Calculated properties

Cu2GeNiP4 (space group No. 14) / r2SCAN+rVV10 / formation energy: -0.2 eV/atom
CdNi4Pd11Se2 (space group No. 123) / DFT-r2SCAN / density: 10.30 g/cm³ / energy above competing phases: 51 meV/atom / cohesive energy: 4.01 eV/atom / states at Fermi level: 0.64 per eV per atom
Al3F7O (space group No. 63) / DFT-r2SCAN / formation energy: -3.7 eV/atom
K4BN2Cl (space group Fdd2) / DFT-r2SCAN / formation energy: -0.9 eV/atom